Simulation summary

1. Ni2Rh3Pt [C2/m]: DFT (r2SCAN) ⟨V_Bader⟩(Ni) 10.5 Å3, ⟨V_Bader⟩(Rh) 13.8 Å3, ⟨V_Bader⟩(Pt) 16.6 Å3
2. ReBe2 [P63/mmc]: DFT (r2SCAN) average QTAIM charge of Re -2.27 e
3. C₁₄H₁₀Br₂Cu₂N₄ [C2/c]: r2SCAN+rVV10 EFG V_zz (Cu) 5.37 ×10²¹ V/m², EFG asymmetry parameter η at the Cu site 0.71, Cu quadrupolar coupling constant C_Q (absolute value) 28.6 MHz, highest Cu NQR frequency 15.4 MHz, EFG V_zz (Br) 20.3 ×10²¹ V/m², EFG asymmetry parameter η at the Br site 0.72
4. TlTaSBr₄ [C2]: r2SCAN+rVV10 electron effective mass for density of states calculations 5.0 m_e, N_c at 300 K 2.8e+20 cm⁻³, energy separation to the next conduction band 0.37 eV, hole effective mass 2.0 m_e, valence-band density-of-states effective mass 3.1 m_e, effective density of states in the valence band at 300 K 1.4e+20 cm⁻³
5. NaGaMo₂O₈ [C2/c]: DFT (r2SCAN) EFG V_zz (Na) 0.57 ×10²¹ V/m², EFG asymmetry parameter η at the Na site 0.67, Na quadrupolar coupling constant C_Q (absolute value) 1.42 MHz, highest Na NQR frequency 0.762 MHz, EFG V_zz (Ga) 2.75 ×10²¹ V/m², EFG asymmetry parameter η at the Ga site 0.23
6. Na₂PdO₂ [Cmc2₁]: r2SCAN shifted to the HSE06 gap refractive index extrapolated to infinite wavelength 2.00, clamped-ion dielectric permittivity ε(∞) 3.99, real refractive index (589 nm) 2.07, optical anisotropy Δn in the long-wavelength limit 0.216, optical birefringence at 589 nm 0.237, Abbe number 19
7. RbAg₂PS₄ [I4̄2m]: r2SCAN+SOC VB spin splitting 0.00 meV, conduction-band spin splitting 0.00 meV
8. PmCmV2O8 [I-4m2]: r2SCAN shifted to the HSE06 gap refractive index extrapolated to infinite wavelength 2.02, clamped-ion dielectric permittivity ε(∞) 4.10, real refractive index (589 nm) 2.07, optical anisotropy Δn in the long-wavelength limit 0.150, optical birefringence at 589 nm 0.161, Abbe number 30
9. Y₃VB₇ [Cmcm]: DFT (r2SCAN) modulus of hydrostatic compression 166 GPa
10. Y₃CrSe₆ [Pnnm]: DFT (r2SCAN) effective density of states in the valence band at 300 K 8e+18 cm⁻³, splitting between the top valence band and the next same-spin band 0.00 eV, E_VBM − E_VBM(opposite spin) 0.04 eV
11. BaMgSn [Pnma]: DFT (r2SCAN) rate of change of the band gap with pressure 8.5 meV/GPa, calculated volume deformation potential of the band gap a_V -0.29 eV, calculated direct band gap deformation potential ∂E_g,dir/∂ln V -0.84 eV, modulus of hydrostatic compression 33.5 GPa
12. Ba₃Y₂OsO₉ [P3̄m1]: DFT (r2SCAN) ⟨μ_spin(Os)⟩ including induced moments 1.97 μ_B
13. CsSnBO₃ [P2₁3]: DFT (r2SCAN) formation energy -2.09 eV/atom
14. GdSeF [P4/nmm]: DFT (r2SCAN) ⟨V_Bader⟩(Gd) 15.5 Å3, ⟨V_Bader⟩(Se) 27.6 Å3, ⟨V_Bader⟩(F) 11.9 Å3
15. C₁₆H₁₃N₃S [P1̄]: r2SCAN+rVV10 sulfur 3p occupation number per atom 3.9, barycentre of the filled part of the S 3p band referenced to the valence band edge E_v -2.53 eV
16. BaTa2As2 [I4/mmm]: DFT (r2SCAN) mean imaginary dielectric constant ε₂ due to interband transitions at wavelengths of 800 to 2500 nm 9.1
17. C₁₁H₁₂Cl₂N₂OS [P1̄]: r2SCAN+rVV10 EFG V_zz (O) -15.2 ×10²¹ V/m², EFG asymmetry parameter η at the O site 0.14, O quadrupolar coupling constant C_Q (absolute value) 9.39 MHz, highest O NQR frequency 2.81 MHz, EFG V_zz (S) 20.1 ×10²¹ V/m², EFG asymmetry parameter η at the S site 0.82
18. Tl₂UGeSe₄ [P2/m]: r2SCAN+rVV10 EFG V_zz (Ge) 1.79 ×10²¹ V/m², EFG asymmetry parameter η at the Ge site 0.63, Ge quadrupolar coupling constant C_Q (absolute value) 8.49 MHz, highest Ge NQR frequency 1.37 MHz
19. Zr₁₀Bi₃Sb₃ [P6̄2m]: DFT (r2SCAN) small-sphere absorption in water over the 400–700 nm range 15 μm²/μm³, small-sphere absorption in water over the 700–1350 nm range 4.8 μm²/μm³
20. Y5SnS4 [I4/m]: DFT (r2SCAN) mean imaginary dielectric constant ε₂ due to interband transitions at wavelengths of 800 to 2500 nm 10
21. dimagnesium plumbide (Mg₂Pb) [Fm3̄m]: DFT (r2SCAN) calculated min. direct gap 0.66 eV, calculated band gap including spin-orbit coupling 0.00 eV
22. PbSe [P63/mmc]: r2SCAN+rVV10 ⟨V_Bader⟩(Pb) 30.0 Å3, ⟨V_Bader⟩(Se) 38.4 Å3
23. MnRhAs₆ [C2/m]: DFT (r2SCAN) ⟨V_Bader⟩(Mn) 11.6 Å3, ⟨V_Bader⟩(Rh) 17.2 Å3, ⟨V_Bader⟩(As) 21.0 Å3
24. Au₄GaSb [P1̄]: DFT (r2SCAN) d_NN(Au–Ga) 2.55 Å, d_NN(Au–Sb) 2.87 Å